DFT results

When Cu2GeTeS2 (#9) is calculated with hybrid DFT (HSE06), the theoretical band gap E_g is 0.5 eV. We ran hybrid DFT (HSE06) on SrPt(PO4)2 (#12) and found that its theoretical band gap E_g is 3.5 eV.